Relaxed structures from a DFT study of SiH3Cl adsorbed on Si-terminated IrSi(011) (axes b < a < c) precovered with 4.4 PF3 per nm²

They can include metastable forms and reference structures, such as a clean host or a free molecule. Learned potentials proposed many of the starting structures, and made any amorphous part.

A slab (ClF21H3Ir48P7Si49), relaxed in rev-vdW-DF2 with the first 48 atoms held:
129
Lattice="13.176 0 0 -5.5698 11.9409 0 0 0 27.5" pbc="T T F"
Si 6.923 2.416 6
Si -0.296 2.818 6
Si 2.237 5.401 6
Si 8.194 5.803 6
Si -2.449 8.386 6
Si 3.507 8.788 6
Si 6.04 11.371 6
Si -1.179 11.774 6
Ir 0.398 0.6 6.788
Ir 4.62 2.107 6.788
Ir 8.888 3.585 6.788
Ir -0.066 5.092 6.788
Ir 4.201 6.571 6.788
Ir 8.423 8.078 6.788
Ir -0.485 9.556 6.788
Ir 3.737 11.063 6.788
Ir 6.696 0.194 7.05
Ir 10.963 1.672 7.05
Ir 2.009 3.179 7.05
Ir 6.277 4.657 7.05
Ir -2.677 6.164 7.05
Ir 1.59 7.643 7.05
Ir 5.812 9.15 7.05
Ir -3.096 10.628 7.05
Si 2.703 0.961 7.837
Si 8.66 1.364 7.837
Si 11.193 3.947 7.837
Si 3.973 4.349 7.837
Si 6.506 6.932 7.837
Si -0.713 7.334 7.837
Si 1.82 9.917 7.837
Si 7.777 10.319 7.837
Si 12.434 0.724 8.916
Si 5.215 1.126 8.916
Si 7.747 3.709 8.916
Si 0.528 4.111 8.916
Si 3.061 6.694 8.916
Si 9.018 7.096 8.916
Si -1.625 9.68 8.916
Si 4.331 10.082 8.916
Ir 10.131 0.415 9.704
Ir 1.222 1.894 9.704
Ir 5.444 3.401 9.704
Ir 9.712 4.879 9.704
Ir 0.758 6.386 9.704
Ir 5.025 7.864 9.704
Ir -3.929 9.371 9.704
Ir 0.339 10.849 9.704
Ir 3.3 0.001 9.894
Ir 7.54 1.505 9.908
Ir -1.38 2.985 9.902
Ir 2.846 4.491 9.91
Ir 7.1 5.965 9.899
Ir -1.837 7.466 9.902
Ir 2.42 8.95 9.902
Ir 6.65 10.452 9.898
Si 3.515 2.275 10.711
Si 9.472 2.679 10.769
Si -1.127 5.228 10.779
Si 4.781 5.662 10.783
Si 7.35 8.211 10.765
Si 0.104 8.628 10.759
Si 2.687 11.19 10.758
Si -4.613 11.649 10.767
Si 6.199 2.486 11.831
Si 8.546 5.145 11.845
Si -3.205 8.414 11.844
Si -0.803 11.051 11.828
Si 5.298 11.421 11.849
Si 0.081 2.14 11.872
Si 1.464 5.453 11.876
Si 3.871 8.101 11.86
Ir 6.879 0.248 12.477
Ir 10.949 1.881 12.513
Ir 6.281 4.86 12.53
Ir -2.509 6.229 12.514
Ir 1.579 7.831 12.53
Ir 5.992 9.216 12.506
Ir -3.115 10.812 12.473
Ir 2.156 3.262 12.567
Ir 4.212 1.303 12.753
Ir 8.294 2.828 13.232
Ir -0.502 4.293 13.197
Ir 3.651 5.836 13.188
Ir 8.016 7.274 13.209
Ir -1.042 8.848 13.175
Ir 3.327 10.254 13.187
Ir 7.453 11.829 13.17
Si 9.124 0.633 13.325
Si 4.443 3.573 13.331
Si 8.229 9.601 13.324
Si 0.982 10.024 13.331
Si 1.918 1.049 13.383
Si 10.306 4.048 13.364
Si -0.279 6.625 13.398
Si 5.67 7.035 13.381
P 7.527 2.571 15.293
P 3.196 5.75 15.344
P 8.334 6.773 15.328
P -1.62 9.291 15.252
P 3.422 9.809 15.348
P 7.007 11.733 15.335
P -0.421 3.852 15.361
F 7.173 1.121 15.825
F 6.203 3.266 15.818
F -3.1 9.386 15.814
F -1.109 10.669 15.817
F 9.777 6.524 15.926
F 11.569 0.774 16.045
F 0.47 2.732 16.02
F 2.661 4.419 16.006
F 7.629 5.528 15.993
F 4.312 8.679 16.001
F 6.487 10.39 15.99
F 11.404 3.516 16.121
F 2.203 6.747 16.053
F 2.07 9.471 16.108
F -0.002 5.05 16.302
F 4.429 5.947 16.315
F 3.845 10.995 16.298
F -4.942 11.937 16.307
F 7.852 7.839 16.385
F -1.037 8.37 16.395
F 8.477 2.979 16.479
Cl 3.558 1.476 17.067
H 4.562 3.872 18.376
H 5.971 1.89 18.628
Si 4.577 2.405 18.613
H 3.883 2.072 19.883

A slab (ClF21H3Ir48P7Si49), relaxed in rev-vdW-DF2 with the first 48 atoms held:
129
Lattice="13.176 0 0 -5.5698 11.9409 0 0 0 27.5" pbc="T T F"
Si 6.923 2.416 6
Si -0.296 2.818 6
Si 2.237 5.401 6
Si 8.194 5.803 6
Si -2.449 8.386 6
Si 3.507 8.788 6
Si 6.04 11.371 6
Si -1.179 11.774 6
Ir 0.398 0.6 6.788
Ir 4.62 2.107 6.788
Ir 8.888 3.585 6.788
Ir -0.066 5.092 6.788
Ir 4.201 6.571 6.788
Ir 8.423 8.078 6.788
Ir -0.485 9.556 6.788
Ir 3.737 11.063 6.788
Ir 6.696 0.194 7.05
Ir 10.963 1.672 7.05
Ir 2.009 3.179 7.05
Ir 6.277 4.657 7.05
Ir -2.677 6.164 7.05
Ir 1.59 7.643 7.05
Ir 5.812 9.15 7.05
Ir -3.096 10.628 7.05
Si 2.703 0.961 7.837
Si 8.66 1.364 7.837
Si 11.193 3.947 7.837
Si 3.973 4.349 7.837
Si 6.506 6.932 7.837
Si -0.713 7.334 7.837
Si 1.82 9.917 7.837
Si 7.777 10.319 7.837
Si 12.434 0.724 8.916
Si 5.215 1.126 8.916
Si 7.747 3.709 8.916
Si 0.528 4.111 8.916
Si 3.061 6.694 8.916
Si 9.018 7.096 8.916
Si -1.625 9.68 8.916
Si 4.331 10.082 8.916
Ir 10.131 0.415 9.704
Ir 1.222 1.894 9.704
Ir 5.444 3.401 9.704
Ir 9.712 4.879 9.704
Ir 0.758 6.386 9.704
Ir 5.025 7.864 9.704
Ir -3.929 9.371 9.704
Ir 0.339 10.849 9.704
Ir 3.3 0 9.891
Ir 7.54 1.504 9.904
Ir -1.379 2.987 9.902
Ir 2.847 4.49 9.913
Ir 7.101 5.967 9.904
Ir -1.839 7.464 9.902
Ir 2.421 8.953 9.901
Ir 6.649 10.451 9.9
Si 3.514 2.274 10.712
Si 9.472 2.68 10.761
Si -1.129 5.23 10.783
Si 4.783 5.66 10.785
Si 7.351 8.212 10.769
Si 0.097 8.631 10.762
Si 2.687 11.191 10.757
Si -4.612 11.648 10.763
Si 6.192 2.482 11.826
Si 8.551 5.146 11.844
Si -3.195 8.416 11.849
Si -0.801 11.05 11.832
Si 0.084 2.141 11.873
Si 1.463 5.447 11.875
Si 3.873 8.104 11.857
Si 5.293 11.415 11.85
Ir 6.892 0.253 12.475
Ir 10.953 1.876 12.503
Ir 6.279 4.849 12.541
Ir -2.498 6.242 12.528
Ir 1.583 7.831 12.512
Ir 5.991 9.213 12.521
Ir -3.115 10.806 12.465
Ir 2.156 3.259 12.579
Ir 4.211 1.298 12.749
Ir 8.308 2.837 13.197
Ir -0.497 4.294 13.207
Ir 3.649 5.834 13.178
Ir 8.014 7.262 13.201
Ir -1.03 8.864 13.202
Ir 3.332 10.254 13.203
Ir 7.452 11.822 13.16
Si 9.125 0.637 13.339
Si 4.444 3.566 13.339
Si 10.322 4.047 13.347
Si 8.237 9.59 13.325
Si 0.997 10.023 13.314
Si 1.913 1.043 13.378
Si -0.275 6.631 13.397
Si 5.662 7.032 13.371
P 7.568 2.689 15.273
P 3.169 5.754 15.333
P 8.314 6.71 15.313
P -1.472 9.279 15.323
P 6.983 11.72 15.321
P -0.439 3.855 15.371
P 3.396 9.819 15.367
F 6.697 1.449 15.721
F 9.066 5.4 15.804
F 11.134 0.106 15.935
F 6.66 3.802 15.932
F 1.749 6.092 15.941
F -2.78 9.974 15.866
F 11.719 2.827 16.014
F 2.361 8.811 16.014
F -0.445 10.281 16.004
F 0.856 3.377 16.125
F 3.418 4.407 16.127
F 4.684 9.321 16.121
F 7.23 10.356 16.095
F 7.04 6.564 16.24
F 9.093 7.717 16.237
F 0.238 0.676 16.29
F -0.803 5.07 16.314
F 4.032 6.666 16.289
F 3.052 11.04 16.311
F 8.65 2.603 16.418
F -1.354 8.133 16.403
Cl 3.491 1.217 16.626
H 5.644 0.14 18.259
Si 4.674 1.262 18.331
H 5.375 2.572 18.367
H 3.777 1.113 19.506

A slab (ClF21H3Ir48P7Si49), relaxed in rev-vdW-DF2 with the first 48 atoms held:
129
Lattice="13.176 0 0 -5.5698 11.9409 0 0 0 27.5" pbc="T T F"
Si 6.923 2.416 6
Si -0.296 2.818 6
Si 2.237 5.401 6
Si 8.194 5.803 6
Si -2.449 8.386 6
Si 3.507 8.788 6
Si 6.04 11.371 6
Si -1.179 11.774 6
Ir 0.398 0.6 6.788
Ir 4.62 2.107 6.788
Ir 8.888 3.585 6.788
Ir -0.066 5.092 6.788
Ir 4.201 6.571 6.788
Ir 8.423 8.078 6.788
Ir -0.485 9.556 6.788
Ir 3.737 11.063 6.788
Ir 6.696 0.194 7.05
Ir 10.963 1.672 7.05
Ir 2.009 3.179 7.05
Ir 6.277 4.657 7.05
Ir -2.677 6.164 7.05
Ir 1.59 7.643 7.05
Ir 5.812 9.15 7.05
Ir -3.096 10.628 7.05
Si 2.703 0.961 7.837
Si 8.66 1.364 7.837
Si 11.193 3.947 7.837
Si 3.973 4.349 7.837
Si 6.506 6.932 7.837
Si -0.713 7.334 7.837
Si 1.82 9.917 7.837
Si 7.777 10.319 7.837
Si 12.434 0.724 8.916
Si 5.215 1.126 8.916
Si 7.747 3.709 8.916
Si 0.528 4.111 8.916
Si 3.061 6.694 8.916
Si 9.018 7.096 8.916
Si -1.625 9.68 8.916
Si 4.331 10.082 8.916
Ir 10.131 0.415 9.704
Ir 1.222 1.894 9.704
Ir 5.444 3.401 9.704
Ir 9.712 4.879 9.704
Ir 0.758 6.386 9.704
Ir 5.025 7.864 9.704
Ir -3.929 9.371 9.704
Ir 0.339 10.849 9.704
Ir 3.299 0 9.894
Ir 7.54 1.505 9.907
Ir -1.38 2.985 9.902
Ir 2.846 4.491 9.909
Ir 7.1 5.965 9.899
Ir -1.837 7.466 9.902
Ir 2.42 8.951 9.902
Ir 6.65 10.452 9.898
Si 3.515 2.275 10.708
Si 9.471 2.679 10.769
Si -1.127 5.228 10.777
Si 4.781 5.661 10.782
Si 7.35 8.211 10.766
Si 0.102 8.629 10.758
Si 2.687 11.19 10.758
Si -4.613 11.648 10.768
Si 6.199 2.485 11.831
Si 8.544 5.145 11.845
Si -3.208 8.414 11.845
Si -0.805 11.048 11.828
Si 5.298 11.421 11.85
Si 0.08 2.136 11.873
Si 1.466 5.449 11.873
Si 3.872 8.102 11.859
Ir 6.878 0.247 12.478
Ir 10.948 1.879 12.512
Ir 6.28 4.86 12.531
Ir -2.509 6.228 12.509
Ir 1.581 7.828 12.525
Ir 5.991 9.216 12.507
Ir -3.115 10.812 12.476
Ir 2.155 3.258 12.561
Ir 4.212 1.301 12.749
Ir 8.292 2.828 13.233
Ir -0.504 4.289 13.196
Ir 3.651 5.834 13.187
Ir 8.015 7.274 13.209
Ir -1.042 8.842 13.17
Ir 3.326 10.253 13.189
Ir 7.453 11.828 13.174
Si 9.122 0.633 13.328
Si 4.442 3.57 13.33
Si 8.23 9.601 13.328
Si 0.982 10.02 13.326
Si 1.919 1.049 13.391
Si 10.303 4.048 13.362
Si -0.277 6.62 13.39
Si 5.669 7.035 13.38
P 7.529 2.58 15.299
P 3.184 5.746 15.338
P 8.326 6.774 15.33
P -1.596 9.232 15.265
P 3.412 9.799 15.349
P 6.988 11.726 15.335
P -0.432 3.843 15.357
F 7.189 1.131 15.838
F 6.209 3.272 15.825
F -3.07 9.381 15.829
F 9.764 6.497 15.928
F -1.018 10.565 15.875
F 11.54 0.764 16.037
F 0.454 2.713 16.013
F 2.634 4.411 15.988
F 7.594 5.547 16
F 2.187 6.738 16.049
F 4.298 8.665 15.999
F 6.46 10.379 15.976
F 11.391 3.505 16.114
F 2.056 9.454 16.1
F -0.012 5.031 16.309
F 4.407 5.926 16.324
F 3.827 10.979 16.31
F -4.977 11.924 16.327
F 7.867 7.854 16.383
F -1.057 8.249 16.378
F 8.487 3 16.475
Cl 3.618 1.4 16.736
Si 3.322 2.467 18.491
H 1.904 2.904 18.545
H 4.24 3.635 18.482
H 3.637 1.561 19.626

A slab (ClF21H3Ir48P7Si49), relaxed in rev-vdW-DF2 with the first 48 atoms held:
129
Lattice="13.176 0 0 -5.5698 11.9409 0 0 0 27.5" pbc="T T F"
Si 6.923 2.416 6
Si -0.296 2.818 6
Si 2.237 5.401 6
Si 8.194 5.803 6
Si -2.449 8.386 6
Si 3.507 8.788 6
Si 6.04 11.371 6
Si -1.179 11.774 6
Ir 0.398 0.6 6.788
Ir 4.62 2.107 6.788
Ir 8.888 3.585 6.788
Ir -0.066 5.092 6.788
Ir 4.201 6.571 6.788
Ir 8.423 8.078 6.788
Ir -0.485 9.556 6.788
Ir 3.737 11.063 6.788
Ir 6.696 0.194 7.05
Ir 10.963 1.672 7.05
Ir 2.009 3.179 7.05
Ir 6.277 4.657 7.05
Ir -2.677 6.164 7.05
Ir 1.59 7.643 7.05
Ir 5.812 9.15 7.05
Ir -3.096 10.628 7.05
Si 2.703 0.961 7.837
Si 8.66 1.364 7.837
Si 11.193 3.947 7.837
Si 3.973 4.349 7.837
Si 6.506 6.932 7.837
Si -0.713 7.334 7.837
Si 1.82 9.917 7.837
Si 7.777 10.319 7.837
Si 12.434 0.724 8.916
Si 5.215 1.126 8.916
Si 7.747 3.709 8.916
Si 0.528 4.111 8.916
Si 3.061 6.694 8.916
Si 9.018 7.096 8.916
Si -1.625 9.68 8.916
Si 4.331 10.082 8.916
Ir 10.131 0.415 9.704
Ir 1.222 1.894 9.704
Ir 5.444 3.401 9.704
Ir 9.712 4.879 9.704
Ir 0.758 6.386 9.704
Ir 5.025 7.864 9.704
Ir -3.929 9.371 9.704
Ir 0.339 10.849 9.704
Ir 7.53 1.5 9.893
Ir -1.388 2.988 9.895
Ir 2.848 4.489 9.888
Ir 7.119 5.987 9.921
Ir 2.424 8.958 9.909
Ir 6.648 10.454 9.905
Ir -2.274 11.933 9.908
Ir -1.855 7.43 9.977
Si 4.816 5.646 10.712
Si 7.326 8.261 10.708
Si 3.571 2.233 10.775
Si 9.458 2.677 10.754
Si -1.136 5.22 10.827
Si 0.071 8.655 10.787
Si 2.673 11.209 10.762
Si -4.58 11.617 10.804
Si 0.074 2.159 11.838
Si 8.597 5.102 11.843
Si 1.42 5.483 11.831
Si 3.909 8.158 11.841
Si -3.13 8.49 11.846
Si 6.15 2.477 11.879
Si -0.813 11.183 11.868
Si 5.32 11.404 11.853
Ir 6.909 0.294 12.504
Ir 10.986 1.85 12.456
Ir 2.171 3.272 12.451
Ir 1.587 7.867 12.499
Ir 6.296 4.832 12.552
Ir 5.983 9.242 12.579
Ir -3.071 10.847 12.594
Ir 3.649 5.882 12.762
Ir 7.983 7.315 12.807
Ir -2.604 6.3 12.914
Ir 4.216 1.364 13.225
Ir 8.366 2.843 13.181
Ir -0.458 4.385 13.185
Ir 3.347 10.236 13.228
Ir 7.465 11.835 13.213
Si 9.151 0.618 13.348
Si 4.385 3.707 13.335
Si 10.412 3.945 13.33
Ir -0.998 8.922 13.305
Si 1.011 10.065 13.302
Si 1.863 1.105 13.353
Si 5.651 7.012 13.371
Si 8.253 9.584 13.359
Si -0.192 6.704 13.461
P 9.66 6.5 14.935
P 0.017 3.938 15.322
P 3.463 9.477 15.301
P 6.808 11.838 15.324
P 4.239 1.304 15.445
P 8.006 2.738 15.366
F 8.341 5.762 15.393
P -1.212 9.262 15.475
F 9.408 7.856 15.703
F 11.039 0.589 15.813
F 1.245 3.062 15.796
F 4.62 8.522 15.799
H 3.204 5.659 15.904
F 2.271 8.615 15.889
F 7.982 1.323 16.074
F 4.095 2.748 16.103
F 6.764 3.378 16.085
F -2.596 5.853 16.058
F -0.075 10.17 16.105
F 6.602 10.465 16.083
F 0.353 5.205 16.216
F -2.421 9.983 16.178
F 3.057 0.647 16.263
F -1.061 3.291 16.275
F 9.134 3.353 16.286
F 0.161 0.558 16.385
F 5.426 0.817 16.352
F -1.045 8.062 16.492
F 3.543 10.529 16.468
Si 3.49 5.719 17.369
Cl 5.536 5.96 17.586
H 3.085 4.459 18.041
H 2.812 6.887 17.988
